crystal	space group	system	method	remark	result
Ga-Zn-O in the amorphous phase (Ga:Zn at. ratio 1:2)	-	Zn atom (bonded to 4 O; 2.84 Å from the defect) at an O vacancy (charge +2; the missing O was bonded to 4 Zn; nearest metals Zn at 2.4 Å, Zn at 2.5 Å, Zn at 2.7 Å, Zn at 2.8 Å and Zn at 3.2 Å)	LAK on r2SCAN geometries	such values missed their lab check; a learned potential made the glass	⁶⁷Zn quadrupole coupling constant (C_Q) 23.8 MHz
hydroxyl-covered anatase TiO<sub>2</sub>(001) with a terminal OH density of 4.7 × 10¹⁴ cm⁻²	-	surface Ti atom (bonded to 5 O, and to Cl of the adsorbate; 1.6 Å below the adsorbate-free surface's top heavy atom; one of 2 alike) beside intact adsorbed SiCl4, θ = 0.78 nm⁻²	r2SCAN+rVV10	the real surface's full reconstruction is left out	shortest Ti–O bond 1.77 Å; longest Ti-O bond distance 2.14 Å; interatomic distance of the Ti-Cl bond (substrate to adsorbate) 2.48 Å
one-third dissociated H<sub>2</sub>S monolayer on zinc-blende ZnS(110) (one molecule per surface Zn, fragments SH and H)	-	band of the free S-H stretch of hydrogen-bonded SH2 bonded to Zn (one mode per cell) at the reacting site after the step S-H* + HfCl4 → S-HfCl3* + HCl, slab model with a cell area of 1.2 nm²	PBEsol	not checked against measurements; the product may have lower forms	infrared intensity I<sub>⊥</sub> (per cell, field perpendicular to the surface plane) 0.1 km/mol
SiH<sub>3</sub>SiHSiH<sub>3</sub> adsorbate on delta-Ni<sub>2</sub>Si(100) indexed with b < a < c, Ni termination, precovered with CH<sub>2</sub>CHCH<sub>2</sub> at 2.9 nm⁻²	-	periodic surface cell of 1.05 square nanometres	optB88-vdW//rev-vdW-DF2	the same calculation in rev-vdW-DF2 missed its lab check on clean surfaces; the layer rearranges into a higher form than its reference, and a lower one may exist; an adsorbate has partly split; an adsorbed state may be short-lived	reaction energy of formation from gaseous SiH<sub>4</sub> and gaseous H<sub>2</sub> -1.54 eV
non-crystalline In–Ga–Zn oxide with [In]:[Ga]:[Zn] = 1:1:4	-	O atom (bonded to 3 Zn at 1.89 to 1.95 Å), quenched, defect-free, sample ID 6	r2SCAN	such values missed their lab check; a learned potential made the glass	¹⁷O quadrupolar coupling constant C_Q 4.65 MHz; η<sub>Q</sub> 0.72
wurtzite AlN	-	Cr at the Al position, charge +1, spin 1, about C3v symmetry, nucleus: N with 1 Cr at 1.86 Å and 3 Al at 1.93 to 1.94 Å, 1.86 Å from the atom with the most spin, mean of 3 alike	r2SCAN on HSE06 geometries	-	C<sub>Q</sub>(¹⁴N) 0.73 MHz; Voronoi atomic spin population ρ -0.004 electrons
4H-SiC	-	Ge-Al pair (Ge<sub>Si</sub>–Al<sub>Si</sub>), 4H polytype, charge 0, spin 1/2, on the hexagonal site of Si and the hexagonal site of Si, about C1 symmetry, nucleus: Al with 4 C at 1.96 to 2.01 Å, part of the defect, 2.01 Å from the atom with the most spin	DD-PBE0 on HSE06 geometries	probably depends on the cell's size	e²qQ/h of ²⁷Al 6.22 MHz; Voronoi atomic spin population ρ 0.021 electrons
hydroxylated monoclinic HfO2(-111), with 2.3 terminal OH and 2.3 bridging OH per nm², after adding 3.1 HF per nm²	-	one impact of a neutral 25 eV Ar atom, incident along the surface normal, aim point 0.1 Å from the topmost Hf, trajectory 0.69 Å from F (0.3 Å above the top) and 0.10 Å from Hf (1.6 Å below the top), T = 0 K	r2SCAN molecular dynamics	one trajectory, not a mean	max. Ar depth relative to the highest host atom (positive below, negative above) -0.13 Å; r<sub>min</sub>(projectile–F) over the trajectory 1.61 Å; r<sub>min</sub>(projectile–H) over the trajectory 2.10 Å; r<sub>min</sub>(projectile–Hf) over the trajectory 2.20 Å; r<sub>min</sub>(projectile–O) over the trajectory 2.12 Å
glassy Al<sub>3</sub>O<sub>3</sub>N	-	one Ne atom	PBE0-D3(BJ) on r2SCAN+rVV10 geometries	not checked against measurements; a learned potential made the glass	energy of solution at the energetically preferred site (w.r.t. the free gas, negative means bound, median of 5 model cells) 0.77 eV
amorphous InGaZnO<sub>4</sub> surface with 6.9 OH groups per nm²	-	band of the C-C stretch of CH3 bonded to C (mixed with the rock of CH3 bonded to C; the higher in wavenumber of 2 such; one mode per cell) at the reacting site after the step O-AlMe(OiPr)* + H2O → O-Al(OH)(OiPr)* + CH4 (earlier: AlMe2(OiPr) monomer binds at O-H and loses Me as CH4), slab model with a cell area of 1.2 nm²	rev-vdW-DF2	one small patch, and a learned potential made the glass; the product may have lower forms	mean bond distance of the stretching bonds 1.521 Å
dissociation of adsorbed cyclo[CH(SiI<sub>3</sub>)CHCHCHCH] into adsorbed Cp and SiI<sub>3</sub> on the Si-terminated C49-TiSi<sub>2</sub>(021) surface (lattice parameters a < c < b)	-	-	rev-vdW-DF2	not checked against measurements; the surface itself rearranges; an adsorbate has partly split	reaction energy with each species adsorbed separately -0.74 eV
Si-substituted perovskite BaTiO<sub>3</sub> (1 Si on Ti sites per 8 formula units)	-	Cm structure under zero stress	r2SCAN+rVV10	not checked against measurements; functionals give different forms of the perovskite cell	maximum displacement d<sub>max</sub> of O from its ideal site 0.39 Å
gaseous SiCl3(NSi2H6)	-	name: trichloro(disilylamino)silane	G0W0@ωB97X-D3(BJ)//ωB97X-D3(BJ)	-	E<sub>B</sub> of occupied level 1 (numbered from the HOMO, degenerate levels grouped) 10.6 eV; E<sub>B</sub> of occupied level 2 (numbered from the HOMO, degenerate levels grouped) 11.9 eV; E<sub>B</sub> of occupied level 3 (numbered from the HOMO, degenerate levels grouped) 12.1 eV; E<sub>B</sub> of occupied level 4 (numbered from the HOMO, degenerate levels grouped) 12.7 eV; E<sub>B</sub> of occupied level 5 (numbered from the HOMO, degenerate levels grouped) 12.8 eV; E<sub>B</sub> of occupied level 6 (numbered from the HOMO, degenerate levels grouped) 13.1 eV
In-Ga-O in the amorphous phase (In:Ga at. ratio 3:1)	-	O atom (bonded to 2 In and 1 Ga; to 1 In and 2 Ga without the defect; 2.62 Å from the defect) at interstitial H (charge -1; as a hydroxyl; nearest metals In at 2.6 Å, In at 2.6 Å, In at 2.7 Å, In at 2.7 Å and In at 3.1 Å)	HSE06 on r2SCAN geometries	such values missed their lab check; a learned potential made the glass; metals trap two of the electrons, and in HSE06 such forms are almost never as stable as charge +1; includes a lasting rearrangement of the glass	¹⁷O quadrupolar coupling constant C_Q 5.17 MHz
In-Ga-O in the amorphous phase (In:Ga at. ratio 2:1)	-	O atom (bonded to 3 In and 1 Ga; 3.64 Å from the defect) at interstitial H (charge -1; as a hydroxyl; nearest metals In at 2.8 Å, In at 2.9 Å, Ga at 2.9 Å, In at 3.0 Å and In at 3.1 Å)	r2SCAN	not checked against measurements; a learned potential made the glass; metals trap two of the electrons, and in HSE06 such forms are almost never as stable as charge +1; includes a lasting rearrangement of the glass; without the cell's charged background, about 0.2 eV higher per unit of positive charge; with the core hole its sign may differ	O 1s binding energy shift without final-state effects, relative to the O average in the defect-free film -0.16 eV; initial-state contribution to the O 1s binding energy shift, referenced to the same atom with no defect present -0.11 eV
beta-Ga2O3	C2/m	Bi on Ga's site, on the Ga site with 6 O neighbours at a mean 2.00 Å, net spin 0 μB at charge +2 and 1 μB at charge +1	r2SCAN + one-dimensional multiphonon theory with HSE06 coupling	from an extrapolated curve; such values missed their lab check badly, and real capture can be far faster	electron capture cross section by direct multiphonon emission at 300 K for the defect in charge state +2 5.5e-14 cm²